non-crystalline Al2O3 layer over a non-crystalline SiO2 underlayer, O atom (bonded to 4 Al at 1.82 to 1.99 Å; 4.8 Å from the defect's centre; 1.6 Å into the amorphous Al2O3 from the interface) at an O vacancy with added 2 F (charge 0; 1.8 Å into the amorphous Al2O3 from the interface) in a stack by HSE06 ΔSCF (remark: atoms' shifts narrowly missed their lab check; one small model of the interface; includes a wider rearrangement of the stack) -> O 1s core-level shift relative to the same atom in the defect-free structure 0.45 eV
bare hexagonal La2O3(0001), surface O atom (bonded to H and 3 La; donating an H bond to O; 0.4 Å above the adsorbate-free surface's top heavy atom) beside reacted HCOOH (split into CHO2 (on La) and H (on O)), coverage 0.83 per nm² by PBEsol ΔSCF on r²SCAN+rVV10 geometries (remark: its lab check passed, but had no case like this; the substrate's O line converged slowly; other products may be lower; a little less sure, as it converged slowly) -> O 1s BE shift from the substrate signal 2.40 eV